DFT results

Q: What does r2SCAN give for Ca2Pd7Si4 in #31?
A: The theoretical band gap is 0.00 eV.

Q: What does r2SCAN give for Ti2Mn2RuIrSi2 in #115?
A: The Fermi-level DOS including spin-orbit effects is 0.43 per eV per atom and the E_coh (SOC) is 5.37 eV/atom.

Q: What does HSE06 give for Cs2LiTlBi2 in Ibam?
A: The theoretical smallest direct gap is 0.22 eV and the theoretical band gap including spin-orbit coupling is 0.00 eV.

Q: What does r2SCAN+rVV10 give for Ca4BiAs2 in I-42d?
A: The average volume per atom is 27.2 Å3/atom.